Computed values

Pt (Fm-3m), Cl migration by the interstitial mechanism by r2SCAN+rVV10 on rescaled r2SCAN geometries (remark: not checked against measurements; run without spin, though r2SCAN would give the crystal moments; the small cell strains the interstitial, raising its energy; the small cell strains the saddle, raising its energy) => activation barrier for 3D migration neglecting zero-point vibrational energy 1.02 eV, ZPE-corrected 3D migration barrier (ZPE from r2SCAN) 0.99 eV
NiSi (Pnma), migration of the H interstitial by r2SCAN+rVV10 on rescaled r2SCAN geometries (remark: not checked against measurements) => activation barrier for 3D migration neglecting zero-point vibrational energy 0.49 eV, ZPE-corrected 3D migration barrier (ZPE from r2SCAN) 0.48 eV
Ru (P6$_{3}$/mmc), migration of the F interstitial by DFT-r2SCAN (remark: not checked against measurements; reaching this path from the most stable site may cost more) => activation barrier for 3D migration neglecting zero-point vibrational energy 0.96 eV, E$_{m}$ (3D diffusion, with ZPE) 0.93 eV
Al$_{3}$Ru$_{2}$ (I4/mmm), migration of the F interstitial by DFT-r2SCAN (remark: not checked against measurements; the barrier differs much at the rougher settings that chose the path) => activation barrier for 3D migration neglecting zero-point vibrational energy 2.26 eV, E$_{m}$ (3D diffusion, with ZPE) 2.27 eV
V (Im$\bar{3}$m), migration of the O interstitial by DFT-r2SCAN (remark: this method missed its lab check on diffusivities; run without spin, though r2SCAN would give the crystal moments) => activation barrier for 3D migration neglecting zero-point vibrational energy 1.30 eV, E$_{m}$ (3D diffusion, with ZPE) 1.27 eV
WC (P$\bar{6}$m2), migration of the H interstitial by r2SCAN+rVV10 on rescaled r2SCAN geometries (remark: not checked against measurements) => activation barrier for 3D migration neglecting zero-point vibrational energy 1.44 eV, ZPE-corrected 3D migration barrier (ZPE from r2SCAN) 1.46 eV
Hf (P6$_{3}$/mmc), migration of the N interstitial by PBEsol on rescaled r2SCAN geometries (remark: the same calculation in r2SCAN missed its lab check on diffusivities) => activation barrier for 3D migration neglecting zero-point vibrational energy 2.78 eV, ZPE-corrected 3D migration barrier (ZPE from r2SCAN) 2.77 eV
Al$_{2}$Cu (I4/mcm), migration of the He interstitial by RPBE on rescaled r2SCAN geometries (remark: not checked against measurements) => activation barrier for 3D migration neglecting zero-point vibrational energy 1.00 eV, ZPE-corrected 3D migration barrier (ZPE from r2SCAN) 0.98 eV
AlNi (Pm$\bar{3}$m), migration of the Cl interstitial by DFT-r2SCAN (remark: not checked against measurements; the small cell strains the interstitial, raising its energy; the small cell strains the saddle, raising its energy) => activation barrier for 3D migration neglecting zero-point vibrational energy 0.28 eV, E$_{m}$ (3D diffusion, with ZPE) 0.26 eV
RuO$_{2}$ (P4$_{2}$/mnm), migration of the H interstitial by PBEsol on rescaled r2SCAN geometries (remark: not checked against measurements; run without spin, though r2SCAN would give the crystal moments) => activation barrier for 3D migration neglecting zero-point vibrational energy 1.27 eV, ZPE-corrected 3D migration barrier (ZPE from r2SCAN) 1.21 eV
Ir (Fm$\bar{3}$m), migration of the He interstitial by PBEsol on rescaled r2SCAN geometries (remark: not checked against measurements) => activation barrier for 3D migration neglecting zero-point vibrational energy 0.20 eV, ZPE-corrected 3D migration barrier (ZPE from r2SCAN) 0.19 eV
Mo (Im$\bar{3}$m), migration of the S interstitial by r2SCAN+rVV10 on rescaled r2SCAN geometries (remark: not checked against measurements; the barrier differs much at the rougher settings that chose the path) => activation barrier for 3D migration neglecting zero-point vibrational energy 0.26 eV, ZPE-corrected 3D migration barrier (ZPE from r2SCAN) 0.24 eV
AlOs (Pm$\bar{3}$m), migration of the B interstitial by PBEsol on rescaled r2SCAN geometries (remark: not checked against measurements) => activation barrier for 3D migration neglecting zero-point vibrational energy 1.76 eV, ZPE-corrected 3D migration barrier (ZPE from r2SCAN) 1.71 eV
Al (Fm-3m), H migration by the interstitial mechanism by RPBE on rescaled r2SCAN geometries (remark: the same calculation in r2SCAN missed its lab check on activation energies) => activation barrier for 3D migration neglecting zero-point vibrational energy 0.19 eV, ZPE-corrected 3D migration barrier (ZPE from r2SCAN) 0.15 eV
Ti (P6$_{3}$/mmc), migration of the O interstitial by PBEsol on rescaled r2SCAN geometries (remark: the same calculation in r2SCAN missed its lab check on diffusivities) => activation barrier for 3D migration neglecting zero-point vibrational energy 2.20 eV, ZPE-corrected 3D migration barrier (ZPE from r2SCAN) 2.18 eV
Cu (Fm-3m), N migration by the interstitial mechanism by RPBE on rescaled r2SCAN geometries (remark: the same calculation in r2SCAN missed its lab check on diffusivities) => activation barrier for 3D migration neglecting zero-point vibrational energy 0.87 eV, ZPE-corrected 3D migration barrier (ZPE from r2SCAN) 0.84 eV
W (Im-3m), O migration by the interstitial mechanism by DFT-r2SCAN (remark: this method missed its lab check on diffusivities) => activation barrier for 3D migration neglecting zero-point vibrational energy 0.15 eV, E$_{m}$ (3D diffusion, with ZPE) 0.12 eV
Al$_{2}$Pt (Fm$\bar{3}$m), migration of the C interstitial by PBEsol on rescaled r2SCAN geometries (remark: not checked against measurements; a lower, broken-up form of the interstitial isn't counted) => activation barrier for 3D migration neglecting zero-point vibrational energy 0.84 eV, ZPE-corrected 3D migration barrier (ZPE from r2SCAN) 0.80 eV
AlNi$_{3}$ (Pm$\bar{3}$m), migration of the B interstitial by PBEsol on rescaled r2SCAN geometries (remark: not checked against measurements; run without spin, though r2SCAN would give the crystal moments) => activation barrier for 3D migration neglecting zero-point vibrational energy 2.58 eV, ZPE-corrected 3D migration barrier (ZPE from r2SCAN) 2.54 eV
AlRh (Pm$\bar{3}$m), migration of the H interstitial by DFT-r2SCAN (remark: not checked against measurements) => activation barrier for 3D migration neglecting zero-point vibrational energy 0.35 eV, E$_{m}$ (3D diffusion, with ZPE) 0.36 eV
Al$_{3}$Ti (I4/mmm), migration of the O interstitial by DFT-r2SCAN (remark: not checked against measurements) => activation barrier for 3D migration neglecting zero-point vibrational energy 0.46 eV, E$_{m}$ (3D diffusion, with ZPE) 0.45 eV
Rh (Fm-3m), He migration by the interstitial mechanism by r2SCAN+rVV10 on rescaled r2SCAN geometries (remark: not checked against measurements) => activation barrier for 3D migration neglecting zero-point vibrational energy 0.17 eV, ZPE-corrected 3D migration barrier (ZPE from r2SCAN) 0.13 eV
Al3Sc (Pm-3m), B migration by the interstitial mechanism by PBEsol on rescaled r2SCAN geometries (remark: not checked against measurements) => activation barrier for 3D migration neglecting zero-point vibrational energy 1.63 eV, ZPE-corrected 3D migration barrier (ZPE from r2SCAN) 1.58 eV
Pd (Fm$\bar{3}$m), migration of the S interstitial by PBEsol on rescaled r2SCAN geometries (remark: not checked against measurements; run without spin, though r2SCAN would give the crystal moments) => activation barrier for 3D migration neglecting zero-point vibrational energy 1.27 eV, ZPE-corrected 3D migration barrier (ZPE from r2SCAN) 1.25 eV